| crystal | case | theory | remark | result |
|---|---|---|---|---|
| (2×1) Si(100) with H on every dimer atom, one each, plus 5.1 adsorbed HCl per nm² | reaction HCl(g) → HCl(surface, split or whole), 1.18 nm² surface cell | r²SCAN+rVV10 | this method missed its lab check on metals; a rebuilt layer, which a real surface needn't reach | average reaction energy from zero to this coverage -0.96 eV; interval-averaged reaction energy (coverage from 3.4/nm² to the current coverage) -0.95 eV |
| hydroxylated m-HfO₂(-111) [2.3 terminal + 2.3 bridging OH nm⁻², 0.8 OH nm⁻² → Br] | reaction OH(surface) + HBr(g) → Br(surface) + H2O(g), 1.31 nm² surface cell | RPBE//r²SCAN+rVV10 | not checked against measurements | average reaction energy from zero to this coverage -0.30 eV |
| Cu(111) + 1.5 N/nm² (adsorbed on the bare surface) | reaction NH3(g) → N(surface) + 3/2 H2(g), 0.66 nm² surface cell | RPBE//r²SCAN+rVV10 | r2SCAN+rVV10 missed its lab check | average reaction energy from zero to this coverage 2.68 eV |
| Al(110) + 8.9 O/nm² (adsorbed on the bare surface) | reaction O(g) → O(surface), 0.90 nm² surface cell | r²SCAN+rVV10 | this method missed its lab check; a rebuilt layer, which a real surface needn't reach | average reaction energy from zero to this coverage -7.64 eV |
| β-Si₃N₄(0001) with 6.0 OH and 6.0 NH per nm², after replacing 0.7 OH per nm² by Cl | reaction OH(surface) + 1/2 Cl2(g) → Cl(surface) + 1/2 O2(g) + 1/2 H2(g), 1.50 nm² surface cell | r²SCAN+rVV10 | not checked against measurements; the starting surface has a lower form | average reaction energy from zero to this coverage 1.84 eV |